Calculated properties

Calculations on Ta<sub>2</sub>NbRh<sub>3</sub> in Pmma with r2SCAN meta-GGA yield a density of 13.51 g/cm³, an energy above competing phases of 37 meV/atom, a cohesive energy of 6.92 eV/atom and a states at Fermi level of 0.77 per eV per atom. Calculations on the (1-11) surface of Y16PdAl15O48 in P-1 with r2SCAN meta-GGA yield a surface energy of 1.6 J/m2. With r2SCAN meta-GGA, we obtain for the point defect V<sub>Tb</sub><sup>0</sup> in Tb<sub>2</sub>Ir<sub>2</sub>Ge in C2/c (remark: 4f moments left out) a change of the net moment by a vacancy of 0.00 μB. With r2SCAN meta-GGA, we obtain for PbTcO<sub>3</sub> in Imma a net magnetic moment of 0.0 μB/atom.